{"formula": "Rh-Al compound Rh3Al4", "sg": "R-3m", "case": "neutral hydrogen at an interstitial site, 28-atom cell", "xc": "HSE06", "D(E) averaged from about 0.4 eV below to about 0.4 eV above E_F [states/eV per atom]": 0.320}
{"formula": "Ti-Ta-Co-Al compound TiTaCo2Al4", "sg": "P4mm", "case": "substitutional zinc on the aluminum site (next to 4 Co and 4 Ti), 6.25% Zn", "xc": "SCAN+rVV10", "D(E) averaged from about 0.4 eV below to about 0.4 eV above E_F [states/eV per atom]": 0.639}
{"formula": "Y-Pd-Ag compound Y4Pd2Ag", "sg": "R-3m", "case": "substitutional indium on the palladium site, 1 in 8", "xc": "PBEsol", "D(E) averaged from about 0.4 eV below to about 0.4 eV above E_F [states/eV per atom]": 0.852}
{"formula": "Ca-Pt-Sn compound Ca2Pt3Sn", "sg": "R-3m", "case": "substitutional aluminum on the platinum site, 1 in 12", "xc": "HSE06", "D(E) averaged from about 0.4 eV below to about 0.4 eV above E_F [states/eV per atom]": 0.371}
{"formula": "cesium hafnium telluride CsHfTe2", "sg": "R3m", "xc": "HISS", "D(E) averaged from about 0.4 eV below to about 0.4 eV above E_F [states/eV per atom]": 0.398}
{"formula": "InBi4Te7", "sg": "P-3m1", "case": "W substituting for Bi (site 1 of 2), 8.33% W", "xc": "r²SCAN+D3(BJ)", "D(E) averaged from about 0.4 eV below to about 0.4 eV above E_F [states/eV per atom]": 0.176}
{"formula": "Mn4GeS8", "sg": "R-3m", "case": "neutral nitrogen at an interstitial site, 26-atom cell", "xc": "r²SCAN", "D(E) averaged from about 0.4 eV below to about 0.4 eV above E_F [states/eV per atom]": 0.299, "spin polarisation in the vicinity of the Fermi level [%]": 63.84, "net spin magnetisation per cell [Bohr magnetons]": 27, "largest atomic spin magnetic moment [Bohr magnetons]": 3.917}
{"formula": "Ti-Nb-Sn compound Ti2NbSn", "sg": "P42/mmc", "case": "substitutional germanium on the tin site, 1 in 8", "xc": "HSE06", "D(E) averaged from about 0.4 eV below to about 0.4 eV above E_F [states/eV per atom]": 0.898}